First-principles data

Compound  Symmetry  measured  Functional  Result
monoclinic SrHfB2O6  P21/m, no. 11  -  r²SCAN  electronic contribution to the dielectric constant from r2SCAN 3.36
orthorhombic La2K3Sb3  Cmcm, no. 63  -  r2SCAN+rVV10  net spin moment 0.0 μB/atom
downeyite (selenious anhydride)  -  -  HSE  calculated Eg 5.1 eV
hexagonal AlMnY  P-62m, no. 189  -  r²SCAN  average volume per atom 21 Å^3/atom
tetragonal NaLaS2 (sodium lanthanum disulfide)  I41/amd, no. 141  -  diffusion Monte Carlo on cohesion (with LDA's fixed nodes, against r2SCAN+rVV10)  change in cohesive energy on going from DFT to diffusion QMC -0.03 eV atom⁻¹
SrAg6O8  Fm-3m  -  r²SCAN  net spin moment 0.0 μB/atom
V2CrH6  Immm  -  r²SCAN  calculated Eg 0.0 eV
SiO2  I-42d  SiO2 (hexagonal, P3121): band gap = 8.9 eV (direct)  DD-r2SCANH  calculated Eg 10.8 eV